Crystal; Space group; System; Method; Static relative permittivity; observed
wurtzite GaN; P63mc; +1% biaxial strain in the (0001) plane; r2SCAN meta-GGA; 10.1; unstrained GaN (wurtzite, P63mc): static permittivity 9